A Zn atom (neighbours O at 1.90, 1.93, 1.94 and 2.03 Å; nearest metal Zn at 2.90 Å; 2.32 Å from the defect) at interstitial H (charge +1; as a hydroxyl; nearest metals Zn at 2.3 Å, Zn at 2.6 Å, In at 2.6 Å, In at 2.6 Å and Ga at 2.8 Å) in a-In–Ga–Zn–O with cation ratio In:Ga:Zn = 5:1:3 was studied in r²SCAN ΔSCF (remark: not checked against measurements; a learned potential made the glass; without the cell's charged background, about 0.2 eV higher per unit of positive charge), where its Zn 2p XPS binding energy shift vs. the mean over Zn atoms in the defect-free film equals -0.19 eV.
Within HSE06 ΔSCF, a Zn atom (bonded to 3 O at 1.90 to 1.98 Å and 1 F at 1.99 Å; bonded to the added F; 1.4 Å into the amorphous In3GaZn2O8 from the interface) at an O vacancy with added F (charge +1; 0.6 Å into the amorphous In3GaZn2O8 from the interface) in a stack of bilayer of a-HfO₂ on top of a-In₃GaZn₂O₈ (remark: atoms' shifts narrowly missed their lab check; one small model of the interface; includes a wider rearrangement of the stack) is found to have a ΔEB(Zn 2p) referenced to the average line position inside the a-In₃GaZn₂O₈ layer without the defect of 0.48 eV.